Calculated properties

crystal  symmetry  method  remark  net spin moment [Bohr magnetons per atom]
ZnAs₂O₃Cl₂  P2₁2₁2₁  r2SCAN+D4  -  0.00
zinc-blende MnTe  -  r2SCAN+rVV10  -  0.00
YBr₃  P6₃/mcm  r2SCAN+rVV10  -  0.00
half-Heusler TaIrGe  -  r²SCAN  -  0.00
Rb6(TeO3)TeF2  Cm  r²SCAN  -  0.00
Li₂UF₆  P321  r2SCAN+U  -  0.00
YRu₂  Fd-3m  r²SCAN  the magnetic order is undecided  0.11
LaPtSn  F-43m  r2SCAN+rVV10  -  0.26